- ZnO, Ag_Zn-Vac_Zn complex, charge 0, spin 1/2, about Cs symmetry: HSE net spin on all the Ag atoms 0.00 electrons, net spin on all the O atoms 0.99 electrons, net spin on all the Zn atoms 0.01 electrons
- α-Al2O3, Ag_Al, charge -1, spin 1/2, about C1 symmetry: r2SCAN on HSE06 geometries net spin on all the Ag atoms 0.49 electrons, net spin on all the Al atoms 0.00 electrons, net spin on all the O atoms 0.51 electrons